{"compound": "BaGa2O4", "space_group": "Imm2, No. 44", "method": "r2SCAN", "net spin moment [μ_B/atom]": 0.00}
{"compound": "Sc2FeRu", "space_group": "Fm-3m, No. 225", "method": "r2SCAN", "net spin moment [μ_B/atom]": 0.00}
{"compound": "Ti2Ta4VCr11", "space_group": "P3m1, No. 156", "method": "r2SCAN", "net spin moment [μ_B/atom]": 0.00}
{"compound": "Y5GeSe5", "space_group": "C2/m, No. 12", "method": "r2SCAN+rVV10", "net spin moment [μ_B/atom]": 0.00}
{"compound": "Ru2InSb5", "space_group": "Cmc2_1, No. 36", "method": "r2SCAN+rVV10", "net spin moment [μ_B/atom]": 0.00}
{"compound": "SrSnNbN3", "space_group": "Cc, No. 9", "method": "r2SCAN", "net spin moment [μ_B/atom]": 0.00}
{"compound": "BaBiCuF7", "space_group": "C2/m, No. 12", "method": "r2SCAN", "net spin moment [μ_B/atom]": 0.00}
{"compound": "BaMo2Te4", "space_group": "P-1, No. 2", "method": "r2SCAN", "net spin moment [μ_B/atom]": 0.00}
{"compound": "Mn2Co2C", "space_group": "P4/mmm, No. 123", "method": "r2SCAN", "net spin moment [μ_B/atom]": 0.85}
{"compound": "Ga8Si", "space_group": "P2/c, No. 13", "method": "r2SCAN", "net spin moment [μ_B/atom]": 0.00}
{"compound": "Cu9Mg8Fe3Sb4O27", "space_group": "P321, No. 150", "method": "r2SCAN+U", "remark": "the magnetic order is undecided", "net spin moment [μ_B/atom]": 0.10}
{"compound": "MnCuZnP2", "space_group": "P2_1, No. 4", "method": "r2SCAN+rVV10", "net spin moment [μ_B/atom]": 0.00}
{"compound": "CoGa2S4", "space_group": "P-3m1", "method": "r2SCAN+rVV10", "remark": "the magnetic order is undecided", "net spin moment [μ_B/atom]": 0.00}
{"compound": "LiZn2ScS4", "space_group": "P-3m1, No. 164", "method": "r2SCAN+rVV10", "net spin moment [μ_B/atom]": 0.00}
{"compound": "Ba3Mn4Hg2As4", "space_group": "C2/m, No. 12", "method": "r2SCAN", "net spin moment [μ_B/atom]": 0.00}
{"compound": "Cr2Sn", "space_group": "Fmmm, No. 69", "method": "r2SCAN", "net spin moment [μ_B/atom]": 0.00}
{"compound": "Co3Ga2", "space_group": "I4/mmm, No. 139", "method": "r2SCAN+rVV10", "remark": "the magnetic order is undecided", "net spin moment [μ_B/atom]": 0.55}
{"compound": "NbAl2C3", "space_group": "R3m, No. 160", "method": "r2SCAN+rVV10", "net spin moment [μ_B/atom]": 0.00}
{"compound": "Cu2Fe3S3", "space_group": "I-4m2", "method": "r2SCAN", "net spin moment [μ_B/atom]": 1.25}
{"compound": "Fe4Ge3", "space_group": "P-3m1, No. 164", "method": "r2SCAN", "remark": "the magnetic order is undecided", "net spin moment [μ_B/atom]": 0.01}
{"compound": "B28C3", "space_group": "P1, No. 1", "method": "SCAN", "net spin moment [μ_B/atom]": 0.00}
{"compound": "Ca2NiMoO6", "space_group": "P4/mmm, No. 123", "method": "r2SCAN+U", "net spin moment [μ_B/atom]": 0.00}
{"compound": "CaCO3·5H2O", "space_group": "Cc, No. 9", "method": "r2SCAN+rVV10", "net spin moment [μ_B/atom]": 0.00}
{"compound": "ZrC2N4", "space_group": "Aea2, No. 41", "method": "r2SCAN+rVV10", "net spin moment [μ_B/atom]": 0.00}